Simulation summary

compound, space group, system, method, remark, result
CdZn3Se2Te2, Cm, "biaxial ε_∥ = +2.4%, (001) plane", PET-MAD-S 1.6+D3(BJ) (machine-learned potential), -, "energy relative to the unstrained cell 7.166 meV/atom; mean in-plane stress, positive in tension 1.743 GPa"
tetragonal PtS, -, "biaxial ε_∥ = -3%, (100) plane", MS-PBEl, -, "energy relative to the unstrained cell 35.26 meV/atom; mean in-plane stress, positive in tension -10.48 GPa"
PbSnSeS, Pmm2, "biaxial ε_∥ = +3%, (100) plane", DFT (r2SCAN), -, "energy relative to the unstrained cell 11.39 meV/atom; mean in-plane stress, positive in tension 1.973 GPa"
Sn2GeSi, P-4m2, "biaxial ε_∥ = -0.5%, (001) plane", revTPSS, -, "energy relative to the unstrained cell 0.393 meV/atom; mean in-plane stress, positive in tension -0.468 GPa"
Ca4PCl5, C2/m, [100] axis strained uniaxially by -2%, WC, -, "energy relative to the unstrained cell 2.290 meV/atom; uniaxial stress, positive in tension -1.399 GPa"
β-PbO2, -, "+1.5% biaxial strain in (110), no Poisson relaxation", B3LYP, -, "energy relative to the unstrained cell 6.446 meV/atom; mean in-plane stress, positive in tension 4.788 GPa"
MgCd2Be2Te5, I-4m2, +3.38% shear strain between [001] and [110], DFT-PBEsol, -, energy relative to the unstrained cell 2.178 meV/atom; shear stress 0.719 GPa
CdZn3Se4, R3m, "biaxial ε_∥ = -1.2%, (11-20) plane", Stillinger-Weber (force field), -, "energy relative to the unstrained cell 2.435 meV/atom; mean in-plane stress, positive in tension -1.373 GPa"
CaHOF, R3m, -0.8% biaxial strain in the (0001) plane, DFT-PBEsol, -, "energy relative to the unstrained cell 0.697 meV/atom; mean in-plane stress, positive in tension -1.054 GPa"
AuCl, I41/amd, "biaxial ε_∥ = +3%, (001) plane", DFT-PBEsol, -, "energy relative to the unstrained cell 2.849 meV/atom; mean in-plane stress, positive in tension 0.680 GPa"
NiPtCu8, P4/m, +0.8% biaxial strain in the (001) plane, EAM (force field), -, "energy relative to the unstrained cell 0.643 meV/atom; mean in-plane stress, positive in tension 1.080 GPa"
In3Ga5Se5S3, P3m1, "biaxial ε_∥ = -0.75%, (0001) plane", rVV10, -, "energy relative to the unstrained cell 0.876 meV/atom; mean in-plane stress, positive in tension -0.723 GPa"
Al4P2AsSb, Amm2, "+1.5% biaxial strain in (001), no Poisson relaxation", DFT (r2SCAN), -, "energy relative to the unstrained cell 5.414 meV/atom; mean in-plane stress, positive in tension 2.432 GPa"
MnAl5, P-62m, "biaxial ε_∥ = +0.5%, (0001) plane", DFT-PBEsol, -, "energy relative to the unstrained cell 0.617 meV/atom; mean in-plane stress, positive in tension 1.373 GPa"
Sr2Ag2AsPO8, Amm2, [010] axis strained uniaxially by +1%, DFT (r2SCAN), -, "energy relative to the unstrained cell 0.442 meV/atom; uniaxial stress, positive in tension 0.982 GPa"
3C-SiC, F-43m, "biaxial ε_∥ = +4.5%, (111) plane", DFT (r2SCAN), -, "energy relative to the unstrained cell 72.56 meV/atom; mean in-plane stress, positive in tension 22.78 GPa"
MgCdPt2In2, P-4m2, "biaxial ε_∥ = -2%, (001) plane", DFT-PBEsol, doubtful, energy relative to the unstrained cell 5.993 meV/atom
BeH2, I-42d, [100] axis strained uniaxially by -2.4%, BEEF-vdW, -, "energy relative to the unstrained cell 1.025 meV/atom; uniaxial stress, positive in tension -1.238 GPa"
LaPtSn, P-6m2, "-3.6% biaxial strain in (11-20), no Poisson relaxation", PET-MAD-S 1.6 (machine-learned potential), -, "energy relative to the unstrained cell 33.56 meV/atom; mean in-plane stress, positive in tension -6.498 GPa"
tetragonal BaTiO3, -, "biaxial ε_∥ = -0.8%, (110) plane", rigid-ion Morse (force field), doubtful, "energy relative to the unstrained cell 1.814 meV/atom; mean in-plane stress, positive in tension -2.861 GPa"
AlCu, P6/mmm, "+2.4% uniaxial deformation along [1-100], cell otherwise fixed", DFT (LDA), doubtful, energy relative to the unstrained cell 5.617 meV/atom
Ga2TaAsO8, Cmmm, "biaxial ε_∥ = -3.6%, (010) plane", DFT-PBEsol, -, "energy relative to the unstrained cell 54.95 meV/atom; mean in-plane stress, positive in tension -25.62 GPa"
Zn3Al2S5Se, R3, "-1.5% biaxial strain in (0001), no Poisson relaxation", DFT-PBEsol, -, "energy relative to the unstrained cell 3.433 meV/atom; mean in-plane stress, positive in tension -1.821 GPa"
Ga3AlAs2Sb2, R3m, "+2% uniaxial deformation along [1-100], cell otherwise fixed", MACE-MPA-0 (machine-learned potential), -, "energy relative to the unstrained cell 2.978 meV/atom; uniaxial stress, positive in tension 1.757 GPa"